Calculated properties

| compound | space group | method | remark | max. atomic spin moment ms [Bohr magnetons] | observed |
|---|---|---|---|---|---|
| ilmenite nickel titanium oxide | #148 | GAM | not the ground state | 1.505 | ordered moment = 2.25 μB (ilmenite, for Ni) |